When tetragonal Fe₂Si₃ (P4̄c2, #116) is calculated with r2SCAN, the mean atoms-in-molecules (AIM) basin volume for Fe is 11.8 Å3 and the mean atoms-in-molecules (AIM) basin volume for Si is 11.6 Å3.
We ran r2SCAN on rhombohedral CrFe₃Mo₂ (R3̄m, #166) and found that its mean atoms-in-molecules (AIM) basin volume for Mo is 15.6 Å3, its mean atoms-in-molecules (AIM) basin volume for Cr is 10.8 Å3 and its mean atoms-in-molecules (AIM) basin volume for Fe is 11.7 Å3.
We ran r2SCAN on hexagonal Ir₃NiRh₃ (P6₃/m, #176) and found that its mean atoms-in-molecules (AIM) basin volume for Ni is 9.7 Å3, its mean atoms-in-molecules (AIM) basin volume for Rh is 13.4 Å3 and its mean atoms-in-molecules (AIM) basin volume for Ir is 15.1 Å3.
When triclinic C₁₀H₂₀CaN₂O₈S₂ (P1̄, #2) is calculated with r²SCAN+rVV10, the mean atoms-in-molecules (AIM) basin volume for Ca is 12.1 Å3, the mean atoms-in-molecules (AIM) basin volume for C is 7.9 Å3, the mean atoms-in-molecules (AIM) basin volume for O is 17.4 Å3, the mean atoms-in-molecules (AIM) basin volume for N is 14.1 Å3, the mean atoms-in-molecules (AIM) basin volume for H is 5.9 Å3 and the mean atoms-in-molecules (AIM) basin volume for S is 5.0 Å3.
When FeV2Te4 (C2/m) is calculated with r2SCAN, the mean atoms-in-molecules (AIM) basin volume for Fe is 13.2 Å3, the mean atoms-in-molecules (AIM) basin volume for V is 12.2 Å3 and the mean atoms-in-molecules (AIM) basin volume for Te is 33.0 Å3.
When tetragonal Sc₅TeZn₂ (I4/mcm, #140) is calculated with r2SCAN, the mean atoms-in-molecules (AIM) basin volume for Sc is 14.3 Å3, the mean atoms-in-molecules (AIM) basin volume for Zn is 28.8 Å3 and the mean atoms-in-molecules (AIM) basin volume for Te is 37.9 Å3.
We ran r2SCAN on monoclinic La₂PtSi₂ (C2/m, #12) and found that its mean atoms-in-molecules (AIM) basin volume for La is 23.5 Å3, its mean atoms-in-molecules (AIM) basin volume for Pt is 25.7 Å3 and its mean atoms-in-molecules (AIM) basin volume for Si is 21.9 Å3.
We ran r2SCAN on monoclinic Cu₂Pd₆Sb (C2/m, #12) and found that its mean atoms-in-molecules (AIM) basin volume for Pd is 15.8 Å3, its mean atoms-in-molecules (AIM) basin volume for Cu is 11.5 Å3 and its mean atoms-in-molecules (AIM) basin volume for Sb is 16.1 Å3.
We ran r2SCAN on triclinic Nb₂Ta₂Ti₅ (P1̄, #2) and found that its mean atoms-in-molecules (AIM) basin volume for Ti is 14.0 Å3, its mean atoms-in-molecules (AIM) basin volume for Ta is 23.1 Å3 and its mean atoms-in-molecules (AIM) basin volume for Nb is 21.1 Å3.
We ran r²SCAN+rVV10 on monoclinic FISeTl₄ (P2₁/m, #11) and found that its mean atoms-in-molecules (AIM) basin volume for Tl is 30.0 Å3, its mean atoms-in-molecules (AIM) basin volume for Se is 33.0 Å3, its mean atoms-in-molecules (AIM) basin volume for I is 45.3 Å3 and its mean atoms-in-molecules (AIM) basin volume for F is 14.3 Å3.
We ran r²SCAN+rVV10 on monoclinic AgBr₃CsNa (P2₁/m, #11) and found that its mean atoms-in-molecules (AIM) basin volume for Cs is 38.0 Å3, its mean atoms-in-molecules (AIM) basin volume for Na is 9.7 Å3, its mean atoms-in-molecules (AIM) basin volume for Ag is 21.6 Å3 and its mean atoms-in-molecules (AIM) basin volume for Br is 40.2 Å3.
When Cs2Y2Bi2S (I4/mmm) is calculated with r²SCAN+rVV10, the mean atoms-in-molecules (AIM) basin volume for Cs is 43.6 Å3, the mean atoms-in-molecules (AIM) basin volume for Y is 17.5 Å3, the mean atoms-in-molecules (AIM) basin volume for Bi is 58.9 Å3 and the mean atoms-in-molecules (AIM) basin volume for S is 28.7 Å3.